Computed values

Ag3Pb in Pm-3m / PW91 (remark: doubtful: it includes the strain energy of another functional's geometry) / enthalpy of mixing ΔH_mix with respect to pure Fm-3m lead and Fm-3m silver 96.99 meV per atom
AgPb3 in Pm-3m / TPSS (remark: doubtful: the cell and its end members may not have kept one structure) / enthalpy of mixing ΔH_mix with respect to pure Fm-3m lead and Fm-3m silver 100.5 meV per atom